Computed values

SevenNet-l3i5+D3(BJ) (machine-learned potential) gives a neutral N vacancy (site 2 of 2) in ZrTiN2O in Cc (30-atom cell, from the pure elements) a formation energy of 3.20 eV.